Computed values

Formula & Symmetry & Theory & Result \\
\hline
ZrIrP & P-62m, hexagonal & HSE06 hybrid DFT & formation energy from the elements -1.3 eV/atom \\
MnInAl$_{2}$ & I4/mmm, tetragonal & WC & calculated electronic band gap 0.0 eV \\
Sr2PdPtO6 & P312 & HSE06 hybrid DFT & calculated electronic band gap 2.9 eV \\
VRh$_{2}$Ag & Ama2, orthorhombic & GGA-PBEsol & volume 14 Å^3/atom \\
KAuO2 & C2/m & PBEsol+D3(BJ) & formation energy from the elements -0.9 eV/atom \\
In$_{2}$Al$_{3}$N$_{4}$Sb & Cm, monoclinic & HSE06 hybrid DFT & calculated electronic band gap 0.0 eV \\
Ba2SrTeS2 & Cm & GGA-PBEsol & polycrystalline longitudinal sound velocity 3.930 km/s; speed of sound (shear waves, polycrystal) 2.239 km/s; Debye temperature from elastic constants 230.7 K \\
ScRhH$_{6}$ & R-3m, rhombohedral & GGA-PBEsol & calculated electronic band gap 0.0 eV \\
In$_{3}$As$_{2}$Sb & P31m, trigonal & PET-OMat-S (machine-learned potential) & volume 32 Å^3/atom \\
IrPtSn$_{4}$ & P4/mmm, tetragonal & PET-OMat-S (machine-learned potential) & arithmetic mean of the Voigt and Reuss shear moduli 25.09 GPa; VRH Young's modulus 69.18 GPa; elastic modulus C$_{11}$ 128.0 GPa; elastic modulus C$_{12}$ 85.70 GPa; elastic modulus C$_{13}$ 73.28 GPa; elastic modulus C$_{33}$ 136.2 GPa \\
Ta$_{2}$W$_{2}$Ir & I4/mmm, tetragonal & HSE06 hybrid DFT & minimum optical phonon frequency ω$_{min}$ at the Γ point (imaginary modes negative) 101.8 1/cm \\
NbS$_{2}$IBr & P-1, triclinic & PBEsol+DMFT & max. long-lived d moment (PM state) 0.000 Bohr magnetons; max. d-shell μ$_{inst}$ 1.614 Bohr magnetons \\